- Mo₂N (I4₁/amd, No. 141), Ag atom occupying a N lattice site: r²SCAN (remark: not checked against measurements; the host's order may not be its lowest; the perfect host can distort, which makes this less sure) heat of solution of silver (references: bulk Ag, N₂) 7.58 eV
- m-HfO₂, oxygen-titanium pair (Oᵢ–Ti_Hf), global-minimum configuration found for each charge state: HSE (remark: the supercell may bias an open shell's anisotropy; not checked against measurements) gradient of formation energy against tensile biaxial strain, (001) plane, charge +1, p-type limit (EF at VBM) 73 meV/%, formation energy change per unit tensile strain under [100] uniaxial stress, q = +1, EF at the valence band maximum 10 meV/%
- O_i in a-In-Ga-Zn-O (In:Ga:Zn = 4:1:1), peroxo site, q = 0 geometry: d(O–Zn) = 2.01 Å, d(O–In) = 2.21 and 2.65 Å, d(O′–In) = 2.20 and 2.26 Å: HSE06 (relaxed in HSE06) (remark: a learned potential made the glass; not checked against measurements, and a related check on crystals missed; one site in one model; includes a lasting rearrangement of the glass) (1-/0) defect level below the bottom of the conduction band -0.09 eV, (2-/1-) defect level below the bottom of the conduction band 0.80 eV, (2-/0) defect level above the top of the valence band 1.99 eV, (1-/0) defect level above the top of the valence band 2.43 eV, (2-/1-) defect level above the top of the valence band 1.55 eV
- H-capped germanium (100)-(2×1) surface, one H on each atom of the dimers, reaction SiH4 → SiH3* + H*, 1.28 nm² slab cell, gas phase at 10 Pa: transition-state theory on optB88-vdW//r2SCAN+rVV10 (remark: r2SCAN+rVV10 missed its lab check on sticking probabilities; the product can fall back, so it assumes a further step that takes 1 s; with estimated vibrations) log₁₀ of the net reaction rate per surface site (s⁻¹) at 150 °C, side reactions ignored -14.1, log₁₀ of the net reaction rate per surface site (s⁻¹) at 250 °C, side reactions ignored -10.8, log₁₀ of the net reaction rate per surface site (s⁻¹) at 350 °C, side reactions ignored -9.6, log₁₀ of the net reaction rate per surface site (s⁻¹) at 450 °C, side reactions ignored -9.7